Computed values

compound, space group, case, theory, remark, isotropic ⁵⁹Co hyperfine coupling a [MHz], axial ⁵⁹Co hyperfine coupling b (A∥ = a + 2b) [MHz]
hexagonal lanthana, P-3m1, "substitutional cobalt on the lanthanum site (CoLa), charge -2, spin 1, about C1 symmetry, nucleus: Co with 3 O at 1.91 to 2.29 Å and 2 La at 3.08 to 3.10 Å, part of the defect and with the most spin", HSE06, "transition-metal guests' couplings missed their lab check; the orbital term is left out, and may be large", -148, -33.9
diamond cubic Si, Fd-3m, "Zn on Si's site next to interstitial Co, charge -1, spin 1, about C3v symmetry, nucleus: Co with 1 Zn at 2.40 Å and 9 Si at 2.48 to 2.78 Å, part of the defect and with the most spin", HSE06, "transition-metal guests' couplings missed their lab check; the orbital term is left out, and may be large", -129, 11.9